First-principles data

Task: estimate the r2SCAN result for W incorporated on the Ti sublattice in ScTiIr (No. 157) (1 in every 9 substituted).
Answer: substitution energy 1.12 eV

Q: What does PBEsol give for Mg incorporated on the vanadium sublattice (site 1 of 3) in pentavanadium octasulfide (No. 12) (1 in every 10 substituted)?
A: The substitution energy is 0.15 eV.